Computed values

With TM, we obtain for trigonal NbV5 (P-3m1, #164) a theoretical band gap of 0.00 eV.
Calculations on monoclinic RbLiMg3O4 (Cm, #8) with SevenNet-0+D3(BJ) (machine-learned potential) yield a volume of 12.7 Å³ per atom.
With LDA, we obtain for orthorhombic Mg4NiRh (Cmmm, #65) (remark: without LO-TO splitting) a highest zone-center phonon frequency of 323 cm⁻¹.
Calculations on rhombohedral Cd2Al3InO8 (R-3m, #166) with r2SCAN yield a static dielectric constant of 9.9.
Calculations on MnPtNi2 (C2/m) with HSE06 yield a density of states within about 0.4 eV of the Fermi level of 0.341 states/eV per atom, a spin polarisation near the Fermi level of -32.92 % and a largest spin moment on one atom of 4.223 μB.
Calculations on cubic calcium indate (CaIn2O4) (Fd-3m, #227) (biaxial ε∥ = -1.2%, (001) plane) with SevenNet-0 (machine-learned potential) yield a lowest optical phonon at the zone centre (negative if imaginary) of 80.54 cm⁻¹.
With PBEsol, we obtain for Be2SnSiAs4 (I-4) (-0.8% biaxial strain in the (110) plane) a lowest optical phonon at the zone centre (negative if imaginary) of 89.18 cm⁻¹.
Calculations on orthorhombic MgMn2Hg2Te5 (Imm2, #44) with PBEsol+SOC (remark: not the ground state) yield a largest spin moment on one atom of 4.281 μB and a largest orbital moment on one atom, in size of 0.028 μB.
With PET-OMat-S (machine-learned potential), we obtain for rhombohedral Mg2Zn3 (R-3m, #166) a lowest optical phonon at the zone centre (negative if imaginary) of 52.91 cm⁻¹.
Calculations on monoclinic copper aluminum ditelluride (CuAlTe2) (Pm, #6) (at 1 GPa) with rVV10 yield a volume of 26.0 Å³ per atom.
Calculations on tetragonal TiZrBi (I4/mmm, #139) with TM yield a formation energy of -0.24 eV per atom.
Calculations on HfAuSn (F-43m) with HSE06 (remark: without LO-TO splitting) yield a highest zone-center phonon frequency of 148 cm⁻¹.
Calculations on Cu2SiSe3 (Imm2) (at 1 GPa) with HSE06 (remark: doubtful) yield a theoretical smallest direct gap of 0.686 eV.
With vdW-DF-C09, we obtain for tetragonal LaIrAs (I41md, #109) (biaxial ε∥ = +1%, (100) plane) a theoretical band gap of 0.00 eV. Experimentally, unstrained LaIrAs (I41md) has a band gap of 0 eV (a metal, no gap).
With PBEsol, we obtain for Ti2VSn (P4/mmm) a theoretical band gap of 0.00 eV.
With AM05, we obtain for alpha-TeO2 (P41212) (+1.2% uniaxial strain along [100]) a theoretical band gap of 2.87 eV. Measurements on unstrained TeO2 (α, P41212) find an optical gap of 3.75 eV.
Calculations on trigonal CSi5 (P3m1, #156) with LDA yield a density of states within about 0.2 eV of the Fermi level of 0.138 states/eV per atom.
With LDA, we obtain for CdMgPt2Al (I-4m2) a density of states within about 0.2 eV of the Fermi level of 0.226 states/eV per atom.
Calculations on trigonal SrAg2S2 (P-3m1, #164) with TASK yield a mean electron effective mass of 0.25 electron masses.
Calculations on rhombohedral Mn2YBiO6 (R3, #146) (lattice fixed to that of Mg2YBiO6) with HISS yield a net magnetic moment of 0.80 μB per atom.
With LDA, we obtain for rhombohedral LaCuGa2 (R-3m, #166) a theoretical band gap of 0.00 eV.
With PBEsol, we obtain for tetragonal Zr2TiAu (P4/mmm, #123) (biaxial ε∥ = +0.8%, (100) plane) a volume of 19.5 Å³ per atom.
Calculations on trigonal HfZr2S2Se4 (P3m1, #156) with LDA (remark: doubtful: the gap is so narrow that the bands may be inverted) yield a mean electron effective mass of 0.49 electron masses.
With HSE06, we obtain for Ca2BaTe3 (P-3m1) a theoretical smallest direct gap of 3.044 eV.